r2SCAN predicts that Zr2Au2C (R-3m) (on the lattice of Ti2Au2C) has an average DOS within approximately ±0.2 eV of the Fermi level of 0.360 states/eV per atom, a Voigt–Reuss–Hill shear modulus of 85.14 GPa, a polycrystalline Young's modulus (Hill) of 231.2 GPa, an elastic modulus C11 of 340.9 GPa, an elastic modulus C12 of 187.5 GPa and an elastic modulus C13 of 242.0 GPa. PBEsol predicts that Rb2MgCdF6 (Fm-3m) has a bulk modulus B_0 of 67 GPa. SevenNet-0 (machine-learned potential) gives Hf2Zr6ON (Fm-3m) (+1% uniaxial strain along [110], other dimensions held) a strain energy of 1.189 meV atom⁻¹ and an axial stress under uniaxial loading (tensile positive) of 2.009 GPa. r2SCAN gives ZrVS2Se2 (P-6m2) a calculated E_g of 0.0 eV. SevenNet-0 (machine-learned potential) predicts that In3AlP2Sb2 (Cm) has a Debye characteristic temperature from elastic data of 200.7 K. PBEsol predicts that TiNiB (P-3m1) has a V/N of 11 A^3/atom. PBEsol predicts that HfZr3O8 (P1) (ε_biax = +1.5% in the (001) plane, all other strains zero) has a calculated E_g of 3.7 eV. PBEsol+DMFT gives CoInCu4 (Pm) a largest local d moment surviving at long times in the paramagnet of 0.853 μB, a max. d-shell μ_inst of 1.576 μB and an effective mass enhancement of 2.157.